Relaxed structures from a DFT study of Zn on Ga's site at the perfect screw dislocation in GaAs (F-43m)

They can include metastable forms and reference structures, such as a clean host or a free molecule. Learned potentials proposed many of the starting structures, and made any amorphous part.

The defect in the dipole's cell (As288Ga287Zn, charge +1), relaxed in r2SCAN:
576
Lattice="21.2493 -19.6576 2.0034 20.655 19.6576 -2.0062 0 0 16.0337" pbc="T T T"
Ga 30.108 10.237 -0.981
As 27.777 9.468 -0.757
Ga 13.838 6.891 -0.673
As 13.841 9.344 -0.742
As 25.458 6.199 -0.566
Ga 16.153 10.181 -0.595
Ga 23.12 10.265 -0.569
As 16.15 12.636 -0.558
Ga 25.43 13.559 -0.596
As 18.509 6.125 -0.502
Ga 20.815 6.97 -0.488
As 20.808 9.423 -0.529
As 23.114 12.72 -0.508
Ga 18.459 13.476 -0.473
Ga 18.536 3.674 -0.357
As 18.437 15.93 -0.324
Ga 20.737 16.783 -0.296
Ga 40.724 0.4 0.031
As 20.662 19.232 -0.03
Ga 5.792 0.482 0.111
As 25.697 -3.656 0.391
Ga 14.124 -2.954 0.382
As 5.691 2.921 0.385
Ga 35.999 3.616 0.415
Ga 28.032 -2.889 0.528
As 33.672 2.75 0.563
Ga 8.006 3.695 0.621
As 11.855 -3.882 0.692
As 8.011 6.161 0.735
As 30.402 -6.943 0.848
Ga 11.813 -6.296 0.768
Ga 31.296 6.949 0.886
As 10.336 9.403 0.985
As 31.291 9.405 0.97
As 9.462 -6.968 1.114
Ga 10.33 6.942 1.065
Ga 32.708 -6.111 1.186
As 28.954 6.215 1.198
Ga 12.663 10.189 1.209
As 32.646 -3.641 1.302
As 12.727 2.783 1.332
Ga 28.884 3.783 1.258
Ga 26.612 10.284 1.287
As 15.017 6.09 1.376
Ga 24.29 7.007 1.45
As 17.322 9.38 1.426
As 24.293 9.459 1.42
As 26.617 12.742 1.36
Ga 14.971 13.458 1.428
Ga 7.043 -2.768 1.526
Ga 15.029 3.633 1.523
As 21.984 6.16 1.526
Ga 17.329 6.925 1.477
Ga 19.633 10.22 1.475
As 19.624 12.674 1.525
Ga 21.932 13.516 1.52
As 4.742 -3.641 1.583
Ga 34.981 -2.944 1.574
As 26.612 2.94 1.577
As 10.714 -0.569 1.661
As 19.707 2.851 1.683
Ga 22.002 3.708 1.666
As 21.9 15.968 1.678
As 34.833 -0.488 1.936
Ga 12.947 0.369 1.92
Ga 26.642 0.516 1.937
As 17.503 -0.454 2.027
As 24.389 -0.397 2
Ga 2.285 0.438 2.003
Ga 19.793 0.404 1.976
Ga 37.181 0.367 2.016
As 6.961 -0.334 2.094
As 20.009 -16.808 2.289
Ga 22.314 -15.955 2.305
As 22.203 -3.689 2.297
Ga 17.57 -2.905 2.277
Ga 24.509 -2.848 2.341
As 22.286 -13.502 2.442
As 19.925 -6.987 2.443
As 15.27 -3.753 2.404
As 37.165 2.813 2.378
Ga 4.538 3.73 2.406
Ga 17.634 -12.74 2.485
Ga 24.597 -12.666 2.518
As 17.622 -10.283 2.538
As 24.592 -10.209 2.549
Ga 19.938 -9.443 2.491
Ga 15.281 -6.206 2.537
Ga 22.236 -6.146 2.451
As 15.313 -13.58 2.578
As 26.905 -6.914 2.612
As 29.26 -3.614 2.618
Ga 10.613 -2.915 2.611
Ga 26.904 -9.368 2.683
As 9.178 3.011 2.722
Ga 32.524 3.63 2.719
Ga 12.969 -9.478 2.751
As 12.969 -7.03 2.768
Ga 29.225 -6.079 2.784
As 32.478 6.093 2.818
Ga 30.113 10.244 3.029
Ga 9.078 0.607 3.068
As 11.523 6.108 3.137
As 33.909 -7.017 3.193
Ga 8.289 -6.099 3.184
As 30.143 3.003 3.196
Ga 11.525 3.641 3.231
Ga 13.84 6.919 3.335
Ga 27.777 7 3.254
As 13.831 9.38 3.263
As 27.786 9.455 3.256
As 8.316 -3.631 3.36
Zn 31.533 -2.936 3.381
As 25.46 6.198 3.449
Ga 16.148 10.194 3.411
Ga 23.115 10.258 3.439
As 16.142 12.65 3.443
Ga 25.425 13.55 3.404
As 18.5 6.114 3.505
Ga 20.808 6.962 3.521
As 20.804 9.416 3.478
As 23.111 12.711 3.497
Ga 18.452 13.486 3.535
As 36.205 -3.744 3.563
Ga 3.546 -2.834 3.645
As 16.217 2.809 3.586
Ga 25.455 3.753 3.595
Ga 38.509 -2.907 3.692
As 23.168 2.888 3.692
Ga 18.524 3.659 3.651
As 18.425 15.941 3.68
Ga 20.727 16.791 3.713
As 38.446 -0.454 3.946
Ga 29.864 0.756 3.936
As 3.39 -0.395 3.988
As 20.962 -0.426 4
As 27.772 -0.388 4.001
Ga 16.265 0.371 3.97
Ga 23.236 0.44 3.971
Ga 40.743 0.402 3.997
As 20.639 19.24 3.987
As 13.938 -0.484 4.071
Ga 5.657 0.438 4.074
Ga 33.869 0.401 4.111
As 23.483 -16.772 4.285
Ga 18.827 -16 4.322
As 18.736 -3.729 4.296
Ga 21.035 -2.876 4.27
Ga 18.762 -6.183 4.441
As 25.677 -3.653 4.419
Ga 14.079 -2.928 4.389
As 5.713 2.906 4.393
Ga 36.006 3.649 4.447
As 18.801 -13.544 4.469
As 25.765 -13.474 4.528
Ga 21.116 -12.7 4.455
As 21.104 -10.244 4.498
Ga 23.419 -9.407 4.537
As 16.452 -7.023 4.526
As 23.405 -6.949 4.482
Ga 28.004 -2.869 4.502
Ga 14.154 -12.764 4.631
Ga 16.46 -9.477 4.56
Ga 25.72 -6.117 4.573
As 31.692 -0.626 4.562
As 33.698 2.81 4.643
Ga 28.079 -12.654 4.701
As 14.145 -10.313 4.704
As 28.081 -10.201 4.708
As 11.745 -3.665 4.677
Ga 8 3.832 4.681
As 30.42 -6.955 4.847
Ga 11.76 -6.149 4.769
As 7.99 6.253 4.758
Ga 30.406 -9.412 4.935
Ga 31.294 6.936 4.895
As 10.341 9.413 4.993
As 31.289 9.396 4.974
As 9.452 -6.951 5.129
Ga 10.335 6.955 5.07
Ga 32.776 -6.269 5.205
As 28.963 6.171 5.223
As 32.818 -3.859 5.268
Ga 12.67 10.175 5.253
Ga 26.602 10.286 5.287
As 12.721 2.733 5.369
Ga 28.926 3.722 5.353
As 15.011 6.072 5.378
As 17.321 9.376 5.428
As 24.288 9.455 5.428
As 26.601 12.737 5.367
Ga 7.061 -2.811 5.499
Ga 15.027 3.608 5.537
As 21.98 6.158 5.533
Ga 17.323 6.918 5.484
Ga 24.286 7.003 5.463
Ga 19.632 10.22 5.48
As 19.628 12.676 5.527
Ga 14.985 13.441 5.454
Ga 21.938 13.522 5.524
As 4.747 -3.656 5.582
Ga 35.07 -2.972 5.607
As 26.62 2.918 5.602
Ga 9.042 0.554 5.673
As 19.703 2.85 5.689
Ga 22 3.707 5.677
As 21.911 15.977 5.678
As 35.148 -0.509 5.946
As 17.501 -0.463 5.974
As 6.834 -0.391 6.024
As 24.366 -0.398 6.024
Ga 2.28 0.439 6.045
Ga 19.781 0.402 5.952
Ga 37.386 0.38 6.02
Ga 26.628 0.481 5.971
Ga 12.852 0.328 6.134
As 20.007 -16.808 6.29
Ga 22.312 -15.961 6.306
As 22.194 -3.691 6.315
Ga 17.56 -2.91 6.272
As 22.288 -13.506 6.448
As 15.262 -3.762 6.384
Ga 24.493 -2.844 6.366
As 37.203 2.816 6.382
Ga 4.534 3.727 6.387
Ga 17.639 -12.728 6.498
Ga 24.6 -12.667 6.526
Ga 19.939 -9.439 6.503
As 19.924 -6.984 6.458
Ga 15.278 -6.215 6.532
Ga 22.234 -6.147 6.464
As 15.323 -13.558 6.605
As 17.625 -10.274 6.553
As 24.59 -10.213 6.556
As 26.901 -6.938 6.615
As 29.242 -3.678 6.626
Ga 12.963 -9.483 6.725
Ga 26.909 -9.395 6.684
As 12.96 -7.03 6.715
As 9.172 2.866 6.654
Ga 29.227 -6.138 6.788
Ga 10.611 -3.016 6.824
Ga 32.44 3.646 6.771
As 32.464 6.107 6.842
Ga 30.106 10.235 7.035
As 31.7 -0.655 7.065
As 10.698 -0.592 7.083
As 11.508 6.099 7.14
Ga 8.268 -6.108 7.202
Ga 31.605 -3.093 7.191
Ga 11.48 3.638 7.205
Ga 27.763 7.022 7.244
As 33.922 -7.035 7.265
As 30.129 2.844 7.298
Ga 13.84 6.883 7.342
As 13.846 9.334 7.273
As 27.775 9.466 7.25
As 8.273 -3.653 7.398
Ga 16.156 10.174 7.422
Ga 23.118 10.268 7.447
Ga 25.428 13.561 7.415
As 18.507 6.125 7.513
As 25.457 6.189 7.455
Ga 20.813 6.97 7.529
As 20.807 9.424 7.486
As 16.158 12.63 7.458
As 23.113 12.722 7.507
Ga 18.464 13.474 7.545
As 36.236 -3.762 7.608
Ga 3.56 -2.824 7.646
As 16.239 2.815 7.603
Ga 25.463 3.739 7.615
Ga 38.528 -2.91 7.722
As 23.164 2.889 7.702
Ga 18.534 3.673 7.66
As 18.448 15.929 7.695
Ga 20.745 16.785 7.722
Ga 33.855 0.329 7.891
As 38.47 -0.46 8.012
As 3.486 -0.381 8.001
As 20.912 -0.423 8.01
As 27.777 -0.403 7.998
Ga 16.429 0.38 7.974
Ga 23.194 0.442 7.981
Ga 40.747 0.404 8.037
As 20.667 19.234 7.987
As 14.189 -0.506 8.058
Ga 5.791 0.482 8.127
As 23.477 -16.769 8.295
Ga 18.847 -15.985 8.333
As 18.716 -3.723 8.304
Ga 21.015 -2.872 8.279
Ga 29.987 0.542 8.343
As 25.692 -3.667 8.419
Ga 14.123 -2.955 8.398
As 5.69 2.921 8.4
Ga 35.993 3.618 8.439
As 18.814 -13.535 8.476
As 25.766 -13.475 8.539
Ga 21.125 -12.696 8.461
As 21.11 -10.243 8.505
Ga 23.423 -9.407 8.546
As 16.439 -7.015 8.537
As 23.409 -6.952 8.489
Ga 18.75 -6.178 8.45
Ga 28.006 -2.833 8.505
Ga 14.138 -12.742 8.647
Ga 16.45 -9.47 8.571
Ga 25.724 -6.124 8.579
As 33.683 2.74 8.608
Ga 8.005 3.692 8.637
Ga 28.074 -12.637 8.745
As 14.126 -10.282 8.715
As 28.079 -10.188 8.735
As 11.854 -3.883 8.707
Ga 11.812 -6.297 8.784
As 8.011 6.157 8.752
As 30.411 -6.96 8.865
Ga 31.287 6.965 8.906
Ga 30.413 -9.423 8.953
As 10.338 9.392 9.005
As 31.292 9.418 8.989
As 9.461 -6.97 9.129
Ga 10.331 6.932 9.083
Ga 32.73 -6.19 9.224
As 28.944 6.249 9.213
Ga 12.672 10.154 9.233
As 32.731 -3.712 9.324
As 12.727 2.782 9.349
Ga 28.946 3.825 9.277
Ga 26.608 10.293 9.294
As 15.017 6.087 9.394
As 17.324 9.377 9.445
As 24.292 9.463 9.434
As 26.615 12.749 9.371
Ga 7.041 -2.767 9.541
Ga 15.029 3.631 9.54
As 21.983 6.162 9.542
Ga 17.329 6.922 9.495
Ga 24.29 7.01 9.464
Ga 19.634 10.219 9.493
As 19.626 12.673 9.544
Ga 14.987 13.437 9.451
Ga 21.934 13.517 9.538
As 4.74 -3.638 9.596
Ga 35.055 -2.947 9.604
As 26.66 2.906 9.595
As 10.714 -0.569 9.676
As 19.703 2.852 9.702
Ga 21.999 3.709 9.685
As 21.903 15.969 9.698
As 34.949 -0.494 9.922
Ga 12.948 0.369 9.936
Ga 26.61 0.44 9.947
As 17.496 -0.454 10.05
As 24.344 -0.399 10.019
Ga 2.289 0.439 10.021
Ga 19.783 0.407 10.003
Ga 37.261 0.375 10.019
As 6.958 -0.334 10.111
As 20.018 -16.804 10.302
Ga 22.32 -15.951 10.321
As 22.193 -3.694 10.312
Ga 17.567 -2.904 10.297
As 15.268 -3.752 10.422
Ga 24.493 -2.842 10.355
As 37.187 2.817 10.388
Ga 4.538 3.729 10.423
As 22.289 -13.498 10.459
Ga 17.635 -12.739 10.502
Ga 24.601 -12.664 10.534
Ga 19.937 -9.444 10.508
As 19.922 -6.988 10.46
Ga 22.232 -6.148 10.467
As 15.318 -13.578 10.599
As 17.623 -10.282 10.556
As 24.595 -10.206 10.565
As 26.911 -6.911 10.628
Ga 15.28 -6.204 10.554
As 29.266 -3.636 10.639
Ga 10.613 -2.914 10.627
Ga 26.909 -9.368 10.7
As 9.177 3.01 10.74
Ga 32.487 3.658 10.728
Ga 12.969 -9.472 10.769
As 12.97 -7.025 10.786
Ga 29.243 -6.112 10.807
As 32.484 6.117 10.834
Ga 30.027 0.618 10.915
Ga 30.112 10.259 11.043
Ga 9.077 0.605 11.085
As 33.929 -7.056 11.225
Ga 8.289 -6.097 11.197
As 30.137 3.025 11.236
Ga 11.524 3.638 11.249
As 11.523 6.104 11.157
Ga 27.765 7.041 11.253
As 13.834 9.369 11.291
As 27.78 9.486 11.268
As 8.316 -3.628 11.375
Ga 31.58 -2.963 11.351
Ga 13.842 6.911 11.357
Ga 16.152 10.186 11.432
Ga 25.427 13.549 11.421
As 18.501 6.115 11.523
As 25.462 6.199 11.457
Ga 20.809 6.963 11.537
As 20.806 9.416 11.495
Ga 23.117 10.26 11.455
As 16.146 12.642 11.471
As 23.113 12.713 11.515
As 36.231 -3.764 11.593
As 16.215 2.81 11.606
Ga 25.471 3.747 11.568
Ga 18.456 13.482 11.556
Ga 38.53 -2.911 11.717
Ga 3.547 -2.834 11.664
As 23.176 2.894 11.705
Ga 18.522 3.66 11.67
As 18.429 15.938 11.708
Ga 20.73 16.79 11.736
As 27.929 -0.333 11.934
As 38.467 -0.457 11.972
As 3.388 -0.396 12.009
As 20.961 -0.422 12.026
Ga 16.263 0.373 11.993
Ga 23.234 0.447 11.993
Ga 33.963 0.371 12.043
Ga 40.759 0.402 12.022
As 20.636 19.239 12.018
As 13.937 -0.482 12.09
Ga 5.655 0.438 12.092
As 31.734 -0.589 12.213
As 23.485 -16.771 12.302
Ga 18.843 -15.993 12.337
As 18.737 -3.725 12.314
Ga 21.035 -2.873 12.287
As 25.694 -3.643 12.415
Ga 14.079 -2.925 12.407
As 5.712 2.906 12.411
As 18.809 -13.539 12.484
As 25.764 -13.476 12.545
Ga 21.122 -12.695 12.471
As 21.108 -10.239 12.514
As 16.455 -7.018 12.543
As 23.412 -6.943 12.495
Ga 18.764 -6.179 12.458
Ga 27.998 -2.783 12.483
Ga 36.019 3.645 12.453
Ga 14.157 -12.752 12.646
Ga 16.463 -9.471 12.576
Ga 23.424 -9.402 12.553
Ga 25.728 -6.106 12.587
As 33.713 2.788 12.607
Ga 28.078 -12.659 12.718
As 14.15 -10.303 12.721
As 28.077 -10.206 12.726
As 11.746 -3.66 12.694
Ga 7.999 3.831 12.698
Ga 11.761 -6.142 12.785
As 7.989 6.252 12.776
As 30.412 -6.976 12.873
Ga 31.293 6.963 12.896
Ga 30.404 -9.432 12.957
As 10.338 9.411 13.016
As 31.293 9.416 12.989
As 9.452 -6.94 13.146
Ga 10.334 6.953 13.09
Ga 32.767 -6.318 13.217
As 28.953 6.236 13.22
As 32.804 -3.899 13.282
Ga 28.913 3.804 13.255
Ga 12.665 10.18 13.272
Ga 26.602 10.29 13.309
As 12.72 2.733 13.389
As 15.012 6.072 13.401
As 17.322 9.376 13.45
As 24.289 9.457 13.444
As 26.602 12.74 13.388
Ga 7.063 -2.81 13.516
As 21.982 6.161 13.55
Ga 17.324 6.918 13.503
Ga 24.288 7.005 13.468
Ga 19.634 10.219 13.499
As 19.63 12.675 13.548
Ga 14.976 13.444 13.47
Ga 21.94 13.521 13.543
As 4.749 -3.656 13.6
Ga 35.075 -2.976 13.61
As 26.637 2.943 13.592
Ga 15.026 3.608 13.557
Ga 9.042 0.554 13.691
As 19.705 2.852 13.706
Ga 22.001 3.71 13.683
As 21.913 15.975 13.698
Ga 26.71 0.501 13.881
As 17.504 -0.46 13.996
As 35.144 -0.515 13.951
As 6.834 -0.391 14.042
As 24.431 -0.385 14.019
Ga 19.785 0.404 13.976
Ga 37.391 0.374 14.041
Ga 2.278 0.437 14.069
Ga 12.851 0.329 14.153
As 20.014 -16.808 14.308
Ga 22.317 -15.96 14.325
As 22.209 -3.681 14.325
Ga 17.564 -2.907 14.291
As 15.265 -3.758 14.402
Ga 24.514 -2.836 14.365
As 37.205 2.811 14.393
Ga 4.534 3.728 14.405
As 22.29 -13.505 14.465
Ga 17.644 -12.726 14.513
Ga 24.601 -12.666 14.544
Ga 19.943 -9.435 14.519
As 19.93 -6.979 14.473
Ga 15.281 -6.21 14.549
Ga 22.242 -6.139 14.477
As 15.328 -13.559 14.615
As 17.629 -10.272 14.569
As 24.59 -10.211 14.573
As 26.898 -6.935 14.63
As 29.211 -3.669 14.616
Ga 12.968 -9.471 14.74
Ga 26.908 -9.394 14.703
As 12.963 -7.02 14.732
As 31.705 -0.64 14.742
As 9.172 2.867 14.672
Ga 32.517 3.667 14.711
Ga 29.22 -6.133 14.809
Ga 10.611 -3.015 14.842
As 32.47 6.122 14.838
As 10.697 -0.591 15.102
Ga 8.269 -6.106 15.221
Ga 31.554 -3.077 15.174
As 30.128 3.022 15.229
Ga 11.48 3.64 15.224
As 11.508 6.101 15.159
As 33.91 -7.028 15.29
Ga 27.767 7.025 15.264
As 8.274 -3.651 15.417
Ga 29.798 0.665 15.363
As 36.212 -3.759 15.63
As 16.241 2.815 15.621
Ga 25.451 3.752 15.588
Ga 38.51 -2.911 15.738
Ga 3.562 -2.826 15.665
As 23.165 2.89 15.71
Ga 33.823 0.348 15.872
As 3.488 -0.383 16.021
As 20.946 -0.418 16.022
As 27.796 -0.42 16.036
Ga 16.428 0.381 15.992
Ga 23.241 0.442 15.983
As 14.188 -0.505 16.076
As 38.437 -0.463 16.051
As 23.476 -16.769 16.315
Ga 18.85 -15.987 16.348
As 18.727 -3.718 16.319
Ga 21.029 -2.868 16.292
As 18.814 -13.536 16.492
Ga 21.125 -12.696 16.478
As 21.111 -10.241 16.522
As 23.411 -6.948 16.505
Ga 18.756 -6.174 16.466
As 25.766 -13.475 16.557
Ga 16.455 -9.466 16.586
Ga 23.424 -9.404 16.563
As 16.444 -7.011 16.553
Ga 25.727 -6.118 16.597
Ga 14.148 -12.734 16.654
As 14.13 -10.276 16.728
Ga 28.073 -12.634 16.762
As 28.077 -10.185 16.752
Ga 30.408 -9.408 16.97
